Simulation summary

We ran HSE on the Ni–In complex (Ni_i–In_Si) in silicon (charge 0, spin 1/2, about Cs symmetry, nucleus: Si with 4 Si at 2.33 to 2.45 Å and 1 Ni at 2.37 Å, 2.37 Å from the atom with the most spin, mean of 2 alike) (remark: the isotropic part lacks core polarization) and found that its principal ²⁹Si hyperfine value (smallest in size) is 12.1 MHz, its principal ²⁹Si hyperfine value (middle in size) is 14.0 MHz and its principal ²⁹Si hyperfine value (largest in size) is 17.3 MHz.
We ran HSE on Al on Si's site next to F on C's site in 4H-SiC [P63mc] (4H polytype, charge +1, spin 1/2, on the hexagonal site of Si and the quasi-cubic site of C, about Cs symmetry, nucleus: Si with 3 C at 1.83 to 1.85 Å, with the most spin, mean of 2 alike) (remark: this charge is never the stable one; the isotropic part lacks core polarization) and found that its principal ²⁹Si hyperfine value (smallest in size) is -74.2 MHz, its principal ²⁹Si hyperfine value (middle in size) is -75.4 MHz and its principal ²⁹Si hyperfine value (largest in size) is -173 MHz.
We ran HSE on the Mg–C complex (Mg_Si–C_Si) in β-silicon nitride (charge -1, spin 1/2, about C1 symmetry, nucleus: Si with 4 N at 1.68 to 1.75 Å, 3.24 Å from the atom with the most spin) (remark: the isotropic part lacks core polarization) and found that its principal ²⁹Si hyperfine value (smallest in size) is 10.0 MHz, its principal ²⁹Si hyperfine value (middle in size) is 11.5 MHz and its principal ²⁹Si hyperfine value (largest in size) is 12.6 MHz.